DFT results

According to r2SCAN+rVV10, cubic BaSnO3(110) with a cubic TiC(100) overlayer, coincidence cell 4 (remark: this method failed a lab check: work of separation) has a work of separation of 1.25 J/m².

At the r2SCAN+rVV10 level, orthorhombic ScAlN2(010) [wurtzite (10-10)] with a cubic ZnSe(110) overlayer, coincidence cell 2 shows a work of separation of 1.09 J/m², a shortest distance across of 1.97 Å and an interface dipole of 1.91 eV.

According to r2SCAN+rVV10, cubic BaSe(100) with a delafossite PtCoO2(01-12) overlayer (remark: this method failed a lab check: work of separation) has a work of separation of 0.808 J/m².

At the r2SCAN+rVV10 level, P4/mbm Mo3B2(100) on R-3m Ba3As2O8(01-12) (remark: this method failed a lab check: work of separation) shows a work of separation of 1.49 J/m².

At the r2SCAN+rVV10 level, t-HfO2(101) with a rhombohedral ScAlCO(01-12) overlayer shows a work of separation of 1.03 J/m², a shortest distance across of 1.81 Å and an interface dipole of -0.584 eV.

At the r2SCAN+rVV10 level, Fm-3m BaF2(111) on P4/nmm TmOI(001) shows a work of separation of 0.241 J/m², a shortest distance across of 3.48 Å and an interface dipole of 0.0933 eV.

According to r2SCAN+rVV10, tetragonal Bi2O2Se(103) with a cubic BaF2(111) overlayer has a work of separation of 0.574 J/m², a shortest distance across of 2.42 Å and an interface dipole of -0.614 eV.

At the r2SCAN+rVV10 level, cubic CoGa(111) with a hexagonal Ru(0001) overlayer, coincidence cell 2 shows a work of separation of 4.41 J/m², a shortest distance across of 2.26 Å and a contact potential of 0.651 eV.